According to r2SCAN+rVV10, AsBa₂BiZn (P2₁/m, No. 11) (at T = 300 K) has a 50% quantile of the κL-weighted phonon frequency distribution of 29 cm⁻¹ and a 90% quantile of the κL-weighted phonon frequency distribution of 72 cm⁻¹. According to r2SCAN, BaO₈PtV₂ (P-3, No. 147) (at T = 300 K) has a 50% quantile of the κL-weighted phonon frequency distribution of 49 cm⁻¹ and a 90% quantile of the κL-weighted phonon frequency distribution of 312 cm⁻¹. At the r2SCAN level, Fr2CaH4 (I4/mmm) (at 300 K) shows a 50% quantile of the κL-weighted phonon frequency distribution of 30 cm⁻¹ and a 90% quantile of the κL-weighted phonon frequency distribution of 160 cm⁻¹. At the r2SCAN+U level, CrMo₂O₆V (R3, No. 146) (at T = 600 K) shows a 50% quantile of the κL-weighted phonon frequency distribution of 85 cm⁻¹ and a 90% quantile of the κL-weighted phonon frequency distribution of 225 cm⁻¹. According to r2SCAN, KO₈V₃ (P2₁/m, No. 11) (at T = 300 K) has a 50% quantile of the κL-weighted phonon frequency distribution of 40 cm⁻¹ and a 90% quantile of the κL-weighted phonon frequency distribution of 352 cm⁻¹. At the r2SCAN level, Ba₃Hf₂O₅S₂ (I4/mmm, No. 139) (at T = 600 K) shows a 50% quantile of the κL-weighted phonon frequency distribution of 63 cm⁻¹ and a 90% quantile of the κL-weighted phonon frequency distribution of 266 cm⁻¹. At the r2SCAN+U+rVV10 level, Al2VCl8 (C2/c) (at 300 K) shows a 50% quantile of the κL-weighted phonon frequency distribution of 33 cm⁻¹ and a 90% quantile of the κL-weighted phonon frequency distribution of 159 cm⁻¹. According to r2SCAN+U, CaCo2F6 (P-31m) (at 300 K) has a 50% quantile of the κL-weighted phonon frequency distribution of 68 cm⁻¹ and a 90% quantile of the κL-weighted phonon frequency distribution of 207 cm⁻¹. According to r2SCAN, GeMn₂S₄ (Pnma, No. 62) (at T = 300 K) has a 50% quantile of the κL-weighted phonon frequency distribution of 42 cm⁻¹ and a 90% quantile of the κL-weighted phonon frequency distribution of 93 cm⁻¹. According to r2SCAN+U, CoO₆U₂ (P321, No. 150) (at T = 300 K) has a 50% quantile of the κL-weighted phonon frequency distribution of 43 cm⁻¹ and a 90% quantile of the κL-weighted phonon frequency distribution of 110 cm⁻¹. At the r2SCAN level, BaGe₇P₁₂ (R-3, No. 148) (at T = 300 K) shows a 50% quantile of the κL-weighted phonon frequency distribution of 59 cm⁻¹ and a 90% quantile of the κL-weighted phonon frequency distribution of 140 cm⁻¹. At the r2SCAN+U level, CrLa₂O₇Sb (Imma, No. 74) (at T = 300 K) shows a 50% quantile of the κL-weighted phonon frequency distribution of 60 cm⁻¹ and a 90% quantile of the κL-weighted phonon frequency distribution of 201 cm⁻¹.